Calculated properties

Calculations on CuVO(SeO₃)₂ (P2₁/c) with r2SCAN+rVV10 yield a calculated electronic band gap of a single layer of 0.42 eV and a calculated E_g,dir (monolayer) of 0.43 eV.
Calculations on antisite lithium on the mercury sublattice in CsLiHgS₂ (Cmme) with r2SCAN+rVV10 with HSE06 band edges yield an emission bandwidth at room temperature for electron capture by a center of charge 0 of 0.43 eV.
With HSE, we obtain for MgHg₂Cd₂Se₅ (100) (I-4m2) (terminated by MgHg₂Cd₂Se₅ over MgHg₂Cd₂Se₅, from the bulk band edges) an EA of 5.06 eV.
With r²SCAN, we obtain for the (100) surface of pyrite-type GeN2 (Pa-3) (ending in N over Ge) a Δz of surface N (positive away from the slab center) of 0.05 Å.
With r2SCAN with HSE06 band edges, we obtain for chlorine at the oxygen position in monocalcium aluminate-II (4e (0.49, 0.66, 0.56)) an ε(−/+) − E_v of 5.39 eV and an E_c − ε(−/+) of 0.87 eV.
With r²SCAN, we obtain for Zr₆In₂N (110) (Fm-3m) (terminated by half a plane of Zr over Zr₂In₂N) a Δz of surface Zr (positive away from the slab center) of -0.23 Å.
With DD-RSH-CAM, we obtain for lithium at the magnesium position in Mg₃TeSe₂ (Cc) (site 4a: 0.03 0.24 0.5) (remark: further charges may be stable) an acceptor ionization energy (−/0) of 1.12 eV and an E_c − ε(−/0) of 2.92 eV.
With HSE, we obtain for hydrogen at an interstitial site in BaZn(BO₃)F (P-6) an ε(−/+) − E_v of 3.35 eV and an E_c − ε(−/+) of 2.12 eV.
Calculations on manganese at the zinc position in RbZn₄(BO₃)₃ (P2/c) (at (x, y, z) = (0.21, 0.33, 0.56), Wyckoff 4g) with DD-RSH-CAM yield an ε(+/3+) − E_v of 1.06 eV, an E_c − ε(+/3+) of 6.24 eV, an ε(0/+) − E_v of 2.28 eV and a donor ionization energy (0/+) of 5.02 eV.
Calculations on Co migration by the interstitial mechanism in Si2N2O (orthorhombic, charge +1, unpaired electrons: 2) with r²SCAN (remark: this method missed its lab check) yield an E_m along [0 0 1] of 0.29 eV.
Calculations on the (0001) surface of SrMg2Bi2 (P-3m1) (ending in Mg over Bi) with r2SCAN+rVV10 yield a Δz of surface Mg (positive away from the slab center) of -0.25 Å.
Calculations on the (110) surface of ScPtBi (F-43m) (ending in ScPtBi over ScPtBi) with r²SCAN yield a Δz of surface Sc (positive away from the slab center) of -0.19 Å, a Δz of surface Pt (positive away from the slab center) of -0.21 Å and a Δz of surface Bi (positive away from the slab center) of 0.27 Å.
Calculations on an arsenic-site vacancy in alpha-bismuth arsenate with r2SCAN with HSE06 band edges yield a number of unpaired electrons in the +3 charge state of 4, a number of unpaired electrons in the +2 charge state of 1, a number of unpaired electrons in the +1 charge state of 0.00, a number of unpaired electrons in the -1 charge state of 2 and a number of unpaired electrons in the -5 charge state of 0.00.
Calculations on FeNi (001) (C2/m) (terminated by Ni over Fe) with r²SCAN yield a directionally averaged tensile surface stress of 1.7 N/m.
With r2SCAN+rVV10 with HSE06 band edges, we obtain for Pr on Na's site in Na14Mg2Te9 (P-3) (site 6g at 0.02 0.35 0.09, in the growth that favours it most) (remark: further charges may be stable) an E_form (E_F at midgap) of 0.84 eV.
Calculations on C₁₆H₁₄FeN₆S₄ (011) (P-1) (terminated by S over C, H, HS, H, N, C, C₂H, H, N and C₄H, from the bulk band edges) with HSE yield an EA of 3.51 eV.
Calculations on BaCu₃O₄ (Cmmm) with r²SCAN yield a formation energy per atom of -1.31 eV per atom.
Calculations on hydrogen at an interstitial site in bismuth telluride (C2/m) (under the most favorable growth conditions for the defect) with r2SCAN+rVV10 with HSE06 band edges yield an E_form at the VBM (q = +1) of 0.84 eV, an E_form at the VBM (q = 0) of 1.38 eV and an E_form at the VBM (q = -1) of 2.19 eV.
Calculations on Mn₂Si(P₂O₇)₂ (001) (C2/c) (terminated by O over O and P, from the bulk band edges) with r2SCAN+U yield a VBM depth below vacuum of 7.67 eV.
With r²SCAN, we obtain for TiRhSi (001) (Pnma) (terminated by Ti over Si) a directionally averaged tensile surface stress of 1.5 N/m.
Calculations on a cadmium–cadmium defect pair (Cd_In–Cd_In) in indium phosphide with r²SCAN (remark: the host may rearrange around Cd_In–Cd_In(+1)) yield an ε(−/+) − E_v of -0.33 eV.
With r2SCAN+rVV10, we obtain for Ba₃CuAu (C2/m) a DOS(E_F) (with SOC) of 0.81 per eV per atom.
With r2SCAN with HSE06 band edges, we obtain for lithium at the magnesium position in Mg₂Si₂AsP₃ (C2) a number of unpaired electrons in the 0 charge state of 1 and a number of unpaired electrons in the -1 charge state of 0.00.
With r²SCAN, we obtain for MgCuP (Pnma) a closest Cu–P contact distance of 2.40 Å and a closest Mg–P contact distance of 2.58 Å.
With HSE, we obtain for C₁₂H₁₃CdNO₆S₂ (P2₁) a calculated electronic band gap of a single layer of 5.18 eV.
With r2SCAN+U, we obtain for the (100) surface of K2FeP2O7 (P-421m) (ending in O over K) a sphere-integrated magnetic moment of the topmost iron atoms of 3.29 μ_B.
With r2SCAN+rVV10, we obtain for PbPaCl6 (C2/m) an E_vac − E_CBM (monolayer) of 4.25 eV, a single-layer total magnetization of 1 μB per formula unit, a layer thickness z_max − z_min from atomic coordinates of 3.64 Å, a repeat distance per layer in the bulk of 5.42 Å and a shortest interlayer contact of 3.62 Å.
With r2SCAN with HSE06 band edges, we obtain for Er on Mg's site in MgTi2O2(PO4)2 (P21/c) (in the growth that favours it most) (remark: further charges may be stable) an E_form at the VBM (q = +1) of -2.06 eV and an E_form at the VBM (q = 0) of 1.84 eV.
Calculations on antisite boron on the selenium sublattice in Cs₃B₆H₁₂Se₄Br (P6₃mc) (Wyckoff position 6c at (0.23, 0.77, 0.6)) with r2SCAN with HSE06 band edges yield a number of unpaired electrons in the +1 charge state of 0.00, a number of unpaired electrons in the 0 charge state of 1 and a number of unpaired electrons in the -1 charge state of 0.00.
Calculations on AgSnTeSe (R-3m) with r2SCAN+rVV10 yield a DOS(E_F) (with SOC) of 0.29 per eV per atom.
Calculations on an oxygen interstitial in calcium hydroxychloride (P6₃mc) with HSE yield an ε(0/+) − E_v of 0.89 eV, a donor ionization energy (0/+) of 6.00 eV, an acceptor ionization energy (−/0) of 3.46 eV, an E_c − ε(−/0) of 3.44 eV, an ε(2−/−) − E_v of 3.60 eV and an E_c − ε(2−/−) of 3.30 eV.
Calculations on dilute carbon at the silicon position in Ti₄GeSi₇ (I2₁2₁2₁) with r²SCAN yield a dissolution enthalpy under solute-saturated conditions of 3.64 eV and a solute-induced volume change of -5.7 Å³ per solute atom.